DFT results

compound, space group, method, result
MgHfAgB3, #164, r2SCAN, "lowest principal value of ρe-ph at room temperature from the r2SCAN functional 8.50 μΩ-cm; ratio of the largest to the smallest principal resistivity calculated with r2SCAN 4.33; phonon contribution to the resistivity at 77 K (Ziman formula, r2SCAN meta-GGA) 1.79 μΩ-cm; r2SCAN relative temperature coefficient of the electron-phonon resistivity, d(ln ρ)/dT, at room temperature 0.410 % per K; Drude relaxation time at room temperature 26.3 fs; ħω_p (r²SCAN) 4.03 eV"
Ti6C5, #12, r2SCAN, lowest principal value of ρe-ph at room temperature from the r2SCAN functional 14.23 μΩ-cm
TiBeB, #194, r2SCAN, "lowest principal value of ρe-ph at room temperature from the r2SCAN functional 13.98 μΩ-cm; ratio of the largest to the smallest principal resistivity calculated with r2SCAN 1.01; phonon contribution to the resistivity at 77 K (Ziman formula, r2SCAN meta-GGA) 0.78 μΩ-cm; temperature coefficient of resistivity (TCR) due to electron-phonon scattering at room temperature 0.478 % per K; electron transport lifetime τtr at room temperature (Drude model, r2SCAN) 12.1 fs; ħω_p (r²SCAN) 5.37 eV"
ScZrInN, P63mc, r2SCAN, "lowest principal value of ρe-ph at room temperature from the r2SCAN functional 10.37 μΩ-cm; ratio of the largest to the smallest principal resistivity calculated with r2SCAN 19.15; phonon contribution to the resistivity at 77 K (Ziman formula, r2SCAN meta-GGA) 1.72 μΩ-cm; r2SCAN relative temperature coefficient of the electron-phonon resistivity, d(ln ρ)/dT, at room temperature 0.408 % per K; electron transport lifetime τtr at room temperature (Drude model, r2SCAN) 24.1 fs; ħω_p (r²SCAN) 3.66 eV"
ScHf3Be4Ge4, #187, r2SCAN, "lowest principal value of ρe-ph at room temperature from the r2SCAN functional 14.85 μΩ-cm; ratio of the largest to the smallest principal resistivity calculated with r2SCAN 1.26; phonon contribution to the resistivity at 77 K (Ziman formula, r2SCAN meta-GGA) 1.97 μΩ-cm; r2SCAN relative temperature coefficient of the electron-phonon resistivity, d(ln ρ)/dT, at room temperature 0.395 % per K; electron transport lifetime τtr at room temperature (Drude model, r2SCAN) 20.5 fs; ħω_p (r²SCAN) 3.87 eV"
CaCuZn4, P-6m2, r2SCAN, "lowest principal value of ρe-ph at room temperature from the r2SCAN functional 11.23 μΩ-cm; ratio of the largest to the smallest principal resistivity calculated with r2SCAN 1.82; phonon contribution to the resistivity at 77 K (Ziman formula, r2SCAN meta-GGA) 2.94 μΩ-cm; r2SCAN relative temperature coefficient of the electron-phonon resistivity, d(ln ρ)/dT, at room temperature 0.352 % per K; electron transport lifetime τtr at room temperature (Drude model, r2SCAN) 7.5 fs; ħω_p (r²SCAN) 6.38 eV"
DyCdGa, #186, r2SCAN, "lowest principal value of ρe-ph at room temperature from the r2SCAN functional 17.25 μΩ-cm; ratio of the largest to the smallest principal resistivity calculated with r2SCAN 3.35; phonon contribution to the resistivity at 77 K (Ziman formula, r2SCAN meta-GGA) 4.16 μΩ-cm; r2SCAN relative temperature coefficient of the electron-phonon resistivity, d(ln ρ)/dT, at room temperature 0.351 % per K; electron transport lifetime τtr at room temperature (Drude model, r2SCAN) 43.7 fs; ħω_p (r²SCAN) 2.23 eV"
CaAg6, #139, r2SCAN, "lowest principal value of ρe-ph at room temperature from the r2SCAN functional 5.87 μΩ-cm; ratio of the largest to the smallest principal resistivity calculated with r2SCAN 1.37; phonon contribution to the resistivity at 77 K (Ziman formula, r2SCAN meta-GGA) 1.32 μΩ-cm; r2SCAN relative temperature coefficient of the electron-phonon resistivity, d(ln ρ)/dT, at room temperature 0.345 % per K; electron transport lifetime τtr at room temperature (Drude model, r2SCAN) 19.0 fs; ħω_p (r²SCAN) 6.32 eV"
Li2Rh3As, #164, r2SCAN, "lowest principal value of ρe-ph at room temperature from the r2SCAN functional 7.67 μΩ-cm; ratio of the largest to the smallest principal resistivity calculated with r2SCAN 1.18; phonon contribution to the resistivity at 77 K (Ziman formula, r2SCAN meta-GGA) 1.24 μΩ-cm; r2SCAN relative temperature coefficient of the electron-phonon resistivity, d(ln ρ)/dT, at room temperature 0.368 % per K; electron transport lifetime τtr at room temperature (Drude model, r2SCAN) 18.6 fs; ħω_p (r²SCAN) 5.71 eV"
MgRhB, #62, r2SCAN, "lowest principal value of ρe-ph at room temperature from the r2SCAN functional 22.24 μΩ-cm; ratio of the largest to the smallest principal resistivity calculated with r2SCAN 1.85; phonon contribution to the resistivity at 77 K (Ziman formula, r2SCAN meta-GGA) 3.65 μΩ-cm; temperature coefficient of resistivity (TCR) due to electron-phonon scattering at room temperature 0.407 % per K; electron transport lifetime τtr at room temperature (Drude model, r2SCAN) 10.2 fs; ħω_p (r²SCAN) 4.11 eV"
Sc3CuAl7Ge, #47, r2SCAN, "lowest principal value of ρe-ph at room temperature from the r2SCAN functional 10.78 μΩ-cm; ratio of the largest to the smallest principal resistivity calculated with r2SCAN 1.31; phonon contribution to the resistivity at 77 K (Ziman formula, r2SCAN meta-GGA) 1.45 μΩ-cm; r2SCAN relative temperature coefficient of the electron-phonon resistivity, d(ln ρ)/dT, at room temperature 0.387 % per K; electron transport lifetime τtr at room temperature (Drude model, r2SCAN) 15.3 fs; ħω_p (r²SCAN) 5.13 eV"
rock-salt ZrC, Fm-3m, r2SCAN, "lowest principal value of ρe-ph at room temperature from the r2SCAN functional 18.22 μΩ-cm; ratio of the largest to the smallest principal resistivity calculated with r2SCAN 1.00; phonon contribution to the resistivity at 77 K (Ziman formula, r2SCAN meta-GGA) 0.92 μΩ-cm; r2SCAN relative temperature coefficient of the electron-phonon resistivity, d(ln ρ)/dT, at room temperature 0.504 % per K; electron transport lifetime τtr at room temperature (Drude model, r2SCAN) 25.9 fs; ħω_p (r²SCAN) 3.22 eV"